Computed values

Task: estimate the DFT-r2SCAN result for InAl₄P₂Sb₃ (Cm, monoclinic).
Answer: volume 26.4 Å³ per atom